Calculated properties

formula	symmetry	case	functional	remark	result	observed
cubic PdAl2	Fm-3m, cubic	-	hybrid DFT (HSE06)	-	electronic DOS in a window of about ±0.2 eV centered on the Fermi energy 0.319 states/eV per atom; Fermi-surface average of v_F 12.89 10⁵ m/s	-
Hf3ZrBi2P2	P3m1	-	hybrid DFT (HSE06)	-	electronic DOS in a window of about ±0.2 eV centered on the Fermi energy 0.207 states/eV per atom	-
NbNi2Si2	I4/mmm	-	hybrid DFT (HSE06)	-	electronic DOS in a window of about ±0.2 eV centered on the Fermi energy 0.289 states/eV per atom; VRH shear modulus G 95.75 GPa; Hill-averaged Young's modulus 249.7 GPa; elastic stiffness coefficient c11 299.7 GPa; elastic stiffness coefficient c12 159.8 GPa; elastic stiffness coefficient c13 163.6 GPa	-
rhombohedral Zr3Bi2	R-3m, rhombohedral	on the lattice of Ti3Bi2	DFT (r2SCAN)	-	electronic DOS in a window of about ±0.2 eV centered on the Fermi energy 0.447 states/eV per atom	-
Cu3Ni3Sn2	Fmmm	+3% biaxial strain in the (100) plane, other dimensions held	HISS+SOC	doubtful: it relaxed to a cell whose proportions differ from the given one's by over 8%	electronic DOS in a window of about ±0.2 eV centered on the Fermi energy 0.352 states/eV per atom; strain energy 21.02 meV atom⁻¹; average in-plane stress (tensile positive) 7.732 GPa	-
monoclinic NiTi	P2_1/m, monoclinic	+2.4% shear strain between [100] and [010]	DFT (PBEsol)	doubtful: it relaxed to a cell whose proportions differ from the given one's by over 8%	electronic DOS in a window of about ±0.2 eV centered on the Fermi energy 0.695 states/eV per atom; Fermi-surface average of v_F 2.061 10⁵ m/s; strain energy 2.232 meV atom⁻¹; τ 2.225 GPa	-
trigonal TiSnTaSe6	P3m1, trigonal	-1% biaxial strain in the (10-10) plane	vdW-DF-C09	-	electronic DOS in a window of about ±0.2 eV centered on the Fermi energy 0.337 states/eV per atom	-
tetragonal BaMgAg	P4/nmm, tetragonal	-	DFT (LDA)	-	electronic DOS in a window of about ±0.2 eV centered on the Fermi energy 0.795 states/eV per atom	-
tetragonal Y2ScAg	P4mm, tetragonal	on the lattice of Y2ScZn	DFT (LDA)	-	electronic DOS in a window of about ±0.2 eV centered on the Fermi energy 1.412 states/eV per atom; Fermi-surface average of v_F 2.395 10⁵ m/s	-
hexagonal RuPd5	P-62m, hexagonal	-	r2SCAN+rVV10	-	electronic DOS in a window of about ±0.2 eV centered on the Fermi energy 1.809 states/eV per atom	-
hexagonal Mg3CuNi2In3	P-62m, hexagonal	-	DFT (r2SCAN)	-	electronic DOS in a window of about ±0.2 eV centered on the Fermi energy 0.311 states/eV per atom	-
orthorhombic MnWB4	Immm, orthorhombic	-	DFT (r2SCAN)	-	electronic DOS in a window of about ±0.2 eV centered on the Fermi energy 0.417 states/eV per atom; spin polarisation in the vicinity of the Fermi level 26.93 %; maximum site-projected spin moment 3.459 μ_B	-
cubic MnCo2Sn	Fm-3m, cubic	+1.5% uniaxial strain along [110]	r2SCAN+rVV10	-	electronic DOS in a window of about ±0.2 eV centered on the Fermi energy 0.428 states/eV per atom; Fermi-surface average of v_F 4.885 10⁵ m/s; spin polarisation in the vicinity of the Fermi level 20.12 %; maximum site-projected spin moment 3.451 μ_B; strain energy 2.244 meV atom⁻¹; applied uniaxial stress (σ > 0 for tension) 3.671 GPa	unstrained MnCo2Sn (L2_1, Fm-3m): ordered moment = 3.6 μB (for Mn)
Ta3Mo	Immm	on the lattice of Zr3Mo	HSE03	-	electronic DOS in a window of about ±0.2 eV centered on the Fermi energy 0.901 states/eV per atom; Fermi-surface average of v_F 4.133 10⁵ m/s	-
orthorhombic InAg3	Pmmm, orthorhombic	-	LAK	-	electronic DOS in a window of about ±0.2 eV centered on the Fermi energy 0.270 states/eV per atom; Fermi-surface average of v_F 12.03 10⁵ m/s	-
hexagonal Y2Ni2Te	P-6m2, hexagonal	+1% biaxial strain in the (0001) plane	revTPSS	-	electronic DOS in a window of about ±0.2 eV centered on the Fermi energy 1.187 states/eV per atom	-
Fe9Ge	C2/m	at 5 GPa	DFT (r2SCAN)	-	electronic DOS in a window of about ±0.2 eV centered on the Fermi energy 0.412 states/eV per atom; spin polarisation in the vicinity of the Fermi level -10.22 %; maximum site-projected spin moment 2.689 μ_B	-
rhombohedral Y3N2	R-3m, rhombohedral	-	DFT (LDA)	-	electronic DOS in a window of about ±0.2 eV centered on the Fermi energy 0.657 states/eV per atom	-
hexagonal LuNiAs	P6_3/mmc, hexagonal	-	DFT (PBEsol)	doubtful	electronic DOS in a window of about ±0.2 eV centered on the Fermi energy 0.365 states/eV per atom	-
hexagonal SrPdAg4	P-6m2, hexagonal	-3% biaxial strain in the (10-10) plane	DFT (PBEsol)	-	electronic DOS in a window of about ±0.2 eV centered on the Fermi energy 0.279 states/eV per atom; strain energy 18.84 meV atom⁻¹; average in-plane stress (tensile positive) -4.960 GPa	-
rhombohedral Sn2Si3C4Ge	R3m, rhombohedral	at 1.5 GPa	r2SCAN+SOC	-	electronic DOS in a window of about ±0.2 eV centered on the Fermi energy 0.097 states/eV per atom	-
OsPd5	Cmmm	-	DFT (PBEsol)	-	electronic DOS in a window of about ±0.2 eV centered on the Fermi energy 1.202 states/eV per atom; VRH shear modulus G 95.42 GPa; Hill-averaged Young's modulus 252.2 GPa; ν (Hill average) 0.321; polycrystalline longitudinal elastic wave velocity v_l 5.106 km s⁻¹; transverse sound velocity v_t of the polycrystalline aggregate 2.620 km s⁻¹	-
Lu2Ir3Ga	R-3m	-	DFT (LDA)	-	electronic DOS in a window of about ±0.2 eV centered on the Fermi energy 0.558 states/eV per atom	-
tetragonal Hf2Ge	I4/mcm, tetragonal	-1% biaxial strain in the (001) plane	DFT (r2SCAN)	-	electronic DOS in a window of about ±0.2 eV centered on the Fermi energy 0.352 states/eV per atom; strain energy 3.821 meV atom⁻¹; average in-plane stress (tensile positive) -3.222 GPa	-
SrGeP	P4/nmm	-	vdW-DF-cx	-	electronic DOS in a window of about ±0.2 eV centered on the Fermi energy 0.293 states/eV per atom	-
tetragonal Hf2RhAu3	P4mm, tetragonal	-1% uniaxial strain along [110]	TM	-	electronic DOS in a window of about ±0.2 eV centered on the Fermi energy 0.482 states/eV per atom; strain energy 1.657 meV atom⁻¹; applied uniaxial stress (σ > 0 for tension) -2.891 GPa	-
hexagonal YHfPt4Zn2	P-6m2, hexagonal	-	BEEF-vdW	-	electronic DOS in a window of about ±0.2 eV centered on the Fermi energy 0.411 states/eV per atom	-
monoclinic Ba2N2H	C2/c, monoclinic	-2% biaxial strain in the (001) plane	hybrid DFT (HSE06)	-	electronic DOS in a window of about ±0.2 eV centered on the Fermi energy 0.131 states/eV per atom	-
orthorhombic LiZr3	Cmcm, orthorhombic	-	hybrid DFT (HSE06)	-	electronic DOS in a window of about ±0.2 eV centered on the Fermi energy 0.866 states/eV per atom	-
rhombohedral SrCaF2	R-3m, rhombohedral	-	WC	-	electronic DOS in a window of about ±0.2 eV centered on the Fermi energy 0.246 states/eV per atom	-
monoclinic CaAu2Sn2	P2_1/m, monoclinic	-	DFT (LDA)	doubtful	electronic DOS in a window of about ±0.2 eV centered on the Fermi energy 0.331 states/eV per atom	-
MgAg2Sn	P4/mmm	-	WC	-	electronic DOS in a window of about ±0.2 eV centered on the Fermi energy 0.305 states/eV per atom	-